Computed values

## Ti2GaGe (space group P6_3/mmc)
DFT (r2SCAN) results
electronic DOS in a window of about ±0.4 eV centered on the Fermi energy: 0.558 states/eV per atom